Computed values

barium trisulfide (#41), (100) facet, t_film = 13.7 Å by r²SCAN+SOC -> ionization potential 4.48 eV
Ga2NAs (#26), neutral gallium vacancy defect (v_{Ga}) (site 1 of 2), 32-atom supercell by r2SCAN meta-GGA -> density of states within about 0.4 eV of the Fermi level 0.144 states/eV per atom
Rb2PdBr3I (Amm2) by r2SCAN meta-GGA (remark: doubtful) -> hole mass (harmonic mean over directions) 2.414 m_e
Fe3CoPtNi (P4mm), (110) surface, 5.6 Å film by DFT (PBEsol) -> surface energy 2.53 J/m2